DFT results

* Cu4Ge4Sc3 in Immm, orthorhombic, (121) face: r2SCAN work function 4.33 eV